Simulation summary

DFT-LDA gives Y2RhNi (No. 123) a mean Fermi velocity ⟨v_F⟩ of 4.840 10⁵ m/s. HSE06 hybrid DFT predicts that Ca2Cu2AsSb (P-6m2) has an atomic volume of 21.9 A^3/atom. r2SCAN meta-GGA predicts that Sc3CoAl3Ge2 (P-62m) (+1% biaxial strain in the (10-10) plane) has an atomic volume of 17.0 A^3/atom. PET-OMAD-S (machine-learned potential) predicts that GaBN2 (No. 115) has a polycrystalline shear modulus in the Voigt-Reuss-Hill approximation of 169.2 GPa, a Young's modulus (Voigt–Reuss–Hill average) of 416.3 GPa, a maximum phonon frequency at Γ (simulation cell) of 922.6 cm^-1, a Hill-averaged Poisson ratio of 0.230, a polycrystalline P-wave velocity of 9.464 km/s and a transverse sound velocity v_t of the polycrystalline aggregate of 5.601 km/s. HSE06 hybrid DFT predicts that ordered CuIn0.5Al0.5Se2 (No. 82) (+0.75% biaxial strain in the (001) plane) has a lowest optical-branch frequency at the BZ center (negative for an imaginary mode) of 59.56 cm^-1. DFT (PBEsol) gives CdSi (No. 62) (on the lattice of MgSi) a DOS within ~0.4 eV of E_F of 0.259 states/eV per atom. HSE06 hybrid DFT gives zincblende indium nitride (-0.8% biaxial strain in the (001) plane) a computed band gap E_g of 0.54 eV. When unstrained InN (zincblende, F-43m) is measured, the band gap is 0.61 eV (direct). MACE-MPA-0+D3(BJ) (machine-learned potential) predicts that ordered InSe0.75S0.25 (No. 160) (+1% uniaxial strain along [11-20]) has a strain-induced change in total energy of 0.508 meV per atom and a uniaxial stress (+ tensile, − compressive) of 0.550 GPa. r2SCAN meta-GGA gives β-CuCNS (No. 186) (+5.4% shear strain between [0001] and [1-100]) a strain-induced change in total energy of 1.268 meV per atom and a shear stress component of 0.450 GPa. WC gives ordered ZnS0.5Se0.25Te0.25 (No. 38) a reciprocal of the direction-averaged inverse hole effective mass of 0.256 m0. r2SCAN meta-GGA gives In4AlN4Sb (R3m) a formation enthalpy of -0.05 eV/atom. HSEsol gives NiV (No. 221) a computed band gap E_g of 0.00 eV.